DFT results

formula & case & functional & remark & log10 of the uptake rate on Cu(100) over that on SiO2 (150 °C) \\
\hline
bare Cu(100) vs. a-SiO$_{2}$ (4.1 OH/nm²) & initial uptake of tetrakis(ethylmethylamido)hafnium with no inhibitor, precursor pressure of 10 Pa & transition-state theory on optB88-vdW//r2SCAN+rVV10 (no better than guessing on published processes) & r2SCAN+rVV10 missed its lab check on sticking probabilities; first steps on ideal surfaces, not a film's selectivity; one patch of a glass that a learned potential made; the slab has a lower form; this approach missed its lab check on selectivity; uptake on SiO2 may be too high & 0.0 \\